Calculated properties

crystal & symmetry & case & method & result \\
\hline
BeNi$_3$V$_3$Si$_2$ & No. 189 & - & r2SCAN & modulus of rigidity 110 GPa; modulus of elasticity 274 GPa \\
Ca2ReTcO6 & P21/c & - & r2SCAN & volumetric mass density 6.57 g/cc; energy above the convex hull of competing phases 8 meV atom⁻¹; E$_{coh}$ 5.88 eV/atom \\
LiGaH$_4$ (lithium tetrahydridogallate) & No. 141 & - & PBEsol & volumetric mass density 2.23 g/cc \\
KNO$_2$ (potassium nitrite) & No. 8 & - & HSE06 & computed band gap 4.56 eV \\
CaHfO$_4$H$_2$ & No. 43 & - & r2SCAN+rVV10 & mean atomic volume 10.4 Å^3/atom \\
ordered Cs$_{0.2}$Li$_{0.8}$Cl & No. 82 & - & r2SCAN+rVV10 & net magnetic moment μ 0.00 μB/atom \\
GaMnRh$_2$ & No. 225 & - & r2SCAN & volumetric mass density 10.04 g/cc \\
TaAgK$_2$Se$_4$ & No. 70 & - & r2SCAN+rVV10 & formation enthalpy -1.05 eV/atom \\
Tc$_2$Mo$_2$Ba$_5$O$_{15}$ & No. 164 & double counting: following, kelvin: 600 & PBEsol+DMFT at 600 K, paramagnetic & paramagnetic DMFT band gap 1.0 eV; DMFT long-time local moment along one axis in the paramagnetic state, maximum over sites 2.5 μB; largest unscreened (instantaneous) local moment along one axis within DMFT 2.78 μB \\
Cs2LiAlF6 & P-3m1 & - & PBE & mean atomic volume 17.7 Å^3/atom \\
MoGaO$_3$ & No. 155 & - & r2SCAN+U+rVV10 & net magnetic moment μ 0.00 μB/atom \\
K$_2$Mg(CO$_3$)$_2$ (potassium magnesium carbonate) & No. 166 & - & HSE06 & formation enthalpy -1.96 eV/atom \\